crystal	symmetry	functional	result
CaMo2O4	Fd-3m	r2SCAN+U	density 5.15 g/cm³; energy above competing phases 34 meV/atom
MnIrO3	R-3	r2SCAN+U	largest atomic moment 3.95 μB; magnetisation 0.84 T; lead of parallel spins over the best other order 47.8 meV per magnetic atom
YRhZnSi	I4/mmm, no. 139	DFT-r2SCAN	net magnetic moment 0.00 μB/atom
SrLaCuN2	Pnma	DFT-r2SCAN	net magnetic moment 0.00 μB/atom